Within r²SCAN, Cd3Pt4Al in I4/mmm is found to have an E_f of -0.54 eV per atom.

Within vdW-DF-cx+U, ZrW2O8 in P-3m1 is found to have a conduction-band effective mass of 0.80 mₑ.

ZrNb3C3 in R3m was studied in r²SCAN+SOC, where its density of states N(E) averaged over approximately E_F ± 0.2 eV equals 0.512 states/eV per atom.

Zn3HgS4 in P-43m was studied in LDA, where its theoretical energy gap equals 1.10 eV.

Within optB86b-vdW, ZrTiTa2Mo6 in Amm2 (-1.5% biaxial strain in the (001) plane) is found to have a theoretical energy gap of 0.00 eV.

TlPF6 in R-3m was studied in HSE, where its E_f equals -2.65 eV per atom.

Within LDA, MgCd3O4 in P-43m is found to have an E_f of -1.60 eV per atom.

PbAl2O4 in P6322 was studied in B1WC (remark: without LO-TO splitting), where its top zone-centre optical mode equals 1024 cm-1.